First-principles data

At the HSE06 level, fluorine substituting for nitrogen in a-Si4N2O5 (site-averaged, electron reservoir at the VBM and atomic reservoirs of F2 and N2 molecules) (remark: this method failed its lab check in oxides; a learned potential made the glass; HSE06 spreads holes too much in silica; a lower structure may be missing) shows an E_form for charge state +2 of -3.47 eV and an E_form for charge state 0 of -0.42 eV.

At the r2SCAN level, carbon substituting for oxygen in a-HfSiO4 (averaged over sites, EF = E_VBM, chemical potentials from graphite and the O2 molecule) (remark: the same calculation in HSE06 failed its lab check; a learned potential made the glass) shows an E_form for charge state +2 of 3.87 eV, an E_form for charge state +1 of 5.69 eV, an E_form for charge state 0 of 8.01 eV, an E_form for charge state -1 of 10.55 eV and an E_form for charge state -2 of 13.33 eV.

At the r2SCAN level, silicon substituting for titanium in a-TiO2 (averaged over sites, EF = E_VBM, μ_Si from elemental Si and μ_Ti from ω-phase Ti) (remark: the same calculation in HSE06 failed its lab check; a learned potential made the glass) shows an E_form for charge state +1 of 1.25 eV, an E_form for charge state 0 of 1.54 eV, an E_form for charge state -1 of 4.44 eV and an E_form for charge state -2 of 7.48 eV.

At the r2SCAN level, magnesium substituting for zirconium in a-ZrO2 (average over sites, Fermi level at the valence band maximum, referenced to hexagonal close-packed Mg and omega-phase Zr) (remark: the same calculation in HSE06 failed its lab check; a learned potential made the glass) shows an E_form for charge state 0 of 6.31 eV, an E_form for charge state -1 of 7.25 eV and an E_form for charge state -2 of 7.68 eV.

According to r2SCAN, fluorine in an interstitial position in a-Al2MgO4 (mean across sites, Fermi energy at the valence band edge, with molecular F2 as the reference state) (remark: the same calculation in HSE06 failed its lab check; a learned potential made the glass) has an E_form for charge state 0 of -1.28 eV and an E_form for charge state -1 of -1.15 eV.

According to HSE06, chlorine substituting for oxygen in a-LaAlO3 (site-averaged, electron reservoir at the VBM and atomic reservoirs of Cl2 and O2 molecules) (remark: this method failed its lab check; a learned potential made the glass; the carrier often lies away from the defect) has an E_form for charge state 0 of 4.45 eV and an E_form for charge state -1 of 8.99 eV.

At the HSE06 level, chlorine in an interstitial position in a-GeO2 (mean across sites, Fermi energy at the valence band edge, with molecular Cl2 as the reference state) (remark: this method failed its lab check; a learned potential made the glass) shows an E_form for charge state +1 of -1.00 eV, an E_form for charge state 0 of 1.08 eV and an E_form for charge state -1 of 3.33 eV.

According to r2SCAN, phosphorus substituting for oxygen in a-Ta2O5 (averaged over sites, EF = E_VBM, chemical potentials from black P and the O2 molecule) (remark: the same calculation in HSE06 failed its lab check; a learned potential made the glass) has an E_form for charge state +1 of 3.41 eV, an E_form for charge state 0 of 6.24 eV and an E_form for charge state -1 of 8.72 eV.

At the HSE06 level, interstitial Cl in amorphous HfAl2O5 (mean over sites, Fermi level at the valence band's top, against Cl2 molecules) (remark: this method failed its lab check; a learned potential made the glass) shows an E_form for charge state +1 of 0.00 eV, an E_form for charge state 0 of 1.80 eV and an E_form for charge state -1 of 3.16 eV.

According to r2SCAN, C on Si's site in amorphous La2Si2O7 (mean over sites, Fermi level at the valence band's top, against graphite and Si) (remark: the same calculation in HSE06 failed its lab check; a learned potential made the glass) has an E_form for charge state +1 of 4.66 eV, an E_form for charge state 0 of 4.99 eV, an E_form for charge state -1 of 9.04 eV and an E_form for charge state -2 of 11.43 eV.

At the r2SCAN level, the nitrogen self-interstitial in a-SiN1.333 (mean across sites, Fermi energy at the valence band edge, with molecular N2 as the reference state) (remark: the same calculation in HSE06 failed its lab check in oxides; a learned potential made the glass) shows an E_form for charge state +1 of 1.65 eV, an E_form for charge state 0 of 1.77 eV, an E_form for charge state -1 of 2.56 eV, an E_form for charge state -2 of 4.50 eV and an E_form for charge state -3 of 6.27 eV.

According to r2SCAN, carbon substituting for oxygen in a-Al2SiO5 (averaged over sites, EF = E_VBM, chemical potentials from graphite and the O2 molecule) (remark: the same calculation in HSE06 failed its lab check; a learned potential made the glass) has an E_form for charge state +2 of 5.05 eV, an E_form for charge state +1 of 6.68 eV, an E_form for charge state 0 of 8.54 eV, an E_form for charge state -1 of 10.73 eV and an E_form for charge state -2 of 13.92 eV.

According to r2SCAN, strontium substituting for indium in a-InGaZnO4 (averaged over sites, Fermi level at the valence band maximum, referenced to fcc Sr and tetragonal In) (remark: the same calculation in HSE06 failed its lab check; a learned potential made the glass) has an E_form for charge state 0 of -0.87 eV and an E_form for charge state -1 of -0.56 eV.

According to HSE06, the oxygen self-interstitial in a-La2Hf2O7 (mean across sites, Fermi energy at the valence band edge, with molecular O2 as the reference state) (remark: this method failed its lab check; a learned potential made the glass) has an E_form for charge state +1 of -0.54 eV, an E_form for charge state 0 of 0.19 eV, an E_form for charge state -1 of 2.41 eV and an E_form for charge state -2 of 3.69 eV.

According to r2SCAN, copper in an interstitial position in a-SrTiO3 (EF = E_VBM, μ_Cu = E(fcc Cu) per atom, average over sites) (remark: the same calculation in HSE06 failed its lab check; a learned potential made the glass) has an E_form for charge state +3 of -2.18 eV, an E_form for charge state +2 of -1.95 eV, an E_form for charge state +1 of -0.72 eV, an E_form for charge state 0 of 2.60 eV and an E_form for charge state -1 of 6.01 eV.

At the r2SCAN level, lead substituting for silicon in a-Si2N2O (averaged over sites, Fermi level at the valence band maximum, referenced to fcc Pb and bulk elemental Si) (remark: the same calculation in HSE06 failed its lab check in oxides; a learned potential made the glass) shows an E_form for charge state +1 of 6.81 eV, an E_form for charge state 0 of 6.61 eV, an E_form for charge state -1 of 8.20 eV and an E_form for charge state -2 of 9.61 eV.